formula & space group & method & remark & energy relative to the P4/mmm order with 0% unlike pairs [meV/atom] \\
\hline
Ir2VTa & I4mm & DFT (PBEsol) & doubtful & 10.33 \\